an adlayer of atomic Hf on Hf/N-terminated HfN(100), 1.03 nm² cell by optB88-vdW//rev-vdW-DF2 (remark: not checked against measurements; lies above a mixture of thinner and denser layers in rev-vdW-DF2; the program warned about an electronic state) -> E_form per adsorbate (mean, 1.9 nm⁻², μ_Hf = bulk Hf) 1.40 eV, E_form per adsorbate (mean, 3.9 nm⁻², μ_Hf = bulk Hf) 0.86 eV, E_form per adsorbate (mean, 5.8 nm⁻², μ_Hf = bulk Hf) 0.59 eV, E_form per adsorbate (mean, 6.8 nm⁻², μ_Hf = bulk Hf) 0.51 eV, E_form per adsorbate (mean, 7.8 nm⁻², μ_Hf = bulk Hf) 0.33 eV, E_form per adsorbate (mean, 8.8 nm⁻², μ_Hf = bulk Hf) 0.20 eV
tetragonal MoSi2(112) slab with Si termination and a CH3C adsorbate layer, 1.24 nm² cell by rev-vdW-DF2 (remark: not checked against measurements; the surface itself rearranges) -> E_form per adsorbate (mean, 4.8 nm⁻², reference states CH4(g), H2(g)) 1.54 eV, E_form per adsorbate (mean, 5.6 nm⁻², reference states CH4(g), H2(g)) 1.62 eV, E_form per adsorbate (mean, 6.5 nm⁻², reference states CH4(g), H2(g)) 1.71 eV, E_form per adsorbate (mean, 7.3 nm⁻², reference states CH4(g), H2(g)) 1.79 eV, E_form per adsorbate (mean, 8.9 nm⁻², reference states CH4(g), H2(g)) 2.06 eV
an adlayer of MoCp on Si-terminated Mo3Si(110), 1.35 nm² cell by rev-vdW-DF2 (remark: not checked against measurements; at best metastable in rev-vdW-DF2; a forced packing, past saturation) -> average formation energy per adsorbate at a coverage of 5.9 nm⁻², relative to bulk Mo and gas-phase CH4 and H2 6.85 eV
cyclopentadienyl adsorbates on rhodium (211), 1.78 nm² cell by rev-vdW-DF2 (remark: not checked against measurements) -> E_form per adsorbate (mean, 3.9 nm⁻², reference states CH4(g), H2(g)) 4.42 eV, E_form per adsorbate (mean, 4.5 nm⁻², reference states CH4(g), H2(g)) 4.72 eV
CH3C* on Ir(111), 1.03 nm² cell by RPBE//rev-vdW-DF2 (remark: a forced packing, past saturation) -> E_form per adsorbate (mean, 10.7 nm⁻², reference states CH4(g), H2(g)) 2.53 eV, E_form per adsorbate (mean, 11.6 nm⁻², reference states CH4(g), H2(g)) 2.85 eV
SiH adsorbed on Ni/Si-terminated NiSi(111), 1.16 nm² cell by RPBE//rev-vdW-DF2 (remark: not checked against measurements) -> E_form per adsorbate (mean, 0.9 nm⁻², reference states SiH4(g), H2(g)) -0.75 eV, E_form per adsorbate (mean, 2.6 nm⁻², reference states SiH4(g), H2(g)) -0.74 eV, E_form per adsorbate (mean, 7.8 nm⁻², reference states SiH4(g), H2(g)) -0.15 eV, E_form per adsorbate (mean, 10.4 nm⁻², reference states SiH4(g), H2(g)) -0.04 eV, E_form per adsorbate (mean, 12.1 nm⁻², reference states SiH4(g), H2(g)) 0.06 eV
N(ad) layer on Sc/Si-terminated ScSi(010) (cell edges c < a < b), 1.16 nm² cell by r2SCAN+rVV10//rev-vdW-DF2 (remark: not checked against measurements; the surface itself rearranges) -> average formation energy per adsorbate at a coverage of 14.6 nm⁻², relative to gas-phase N2 -1.58 eV, average formation energy per adsorbate at a coverage of 15.5 nm⁻², relative to gas-phase N2 -1.54 eV
atomic oxygen on the Si-terminated (011) face of RhSi with the MnP structure (lattice axes b < a < c), 1.58 nm² cell by rev-vdW-DF2 (remark: not checked against measurements; the surface itself rearranges; lies above a mixture of thinner and denser layers in rev-vdW-DF2) -> average formation energy per adsorbate at a coverage of 5.1 nm⁻², relative to gas-phase O2 -2.37 eV, average formation energy per adsorbate at a coverage of 7.6 nm⁻², relative to gas-phase O2 -2.54 eV
adsorbed OH on the Ru/Si-terminated (110) surface of CsCl-type RuSi, 0.97 nm² cell by r2SCAN+rVV10//rev-vdW-DF2 (remark: not checked against measurements; the surface itself rearranges) -> E_form per adsorbate (mean, 14.4 nm⁻², reference states H2O(g), H2(g)) -0.42 eV
OH adsorbed on Al/Rh-terminated RhAl(110), 1.01 nm² cell by RPBE//rev-vdW-DF2 (remark: not checked against measurements; lies above a mixture of thinner and denser layers in rev-vdW-DF2) -> E_form per adsorbate (mean, 5.9 nm⁻², reference states H2O(g), H2(g)) -0.25 eV, E_form per adsorbate (mean, 7.9 nm⁻², reference states H2O(g), H2(g)) -0.25 eV
an adlayer of SiCl on Ni(111), 0.85 nm² cell by rev-vdW-DF2 (remark: not checked against measurements; a forced packing, past saturation; lies above a mixture of thinner and denser layers in rev-vdW-DF2) -> Ē_f per adsorbate (θ = 11.8 nm⁻², zero of energy: SiH4(g), HCl(g), H2(g)) -1.36 eV
an adlayer of atomic I on Al-terminated Al3Ta(110), 1.4 nm² cell by r2SCAN+rVV10//rev-vdW-DF2 (remark: not checked against measurements; at best metastable in rev-vdW-DF2; may be far too high, as forms that rebuild the surface were set aside) -> average formation energy per adsorbate at a coverage of 7.9 nm⁻², relative to gas-phase I2 -1.26 eV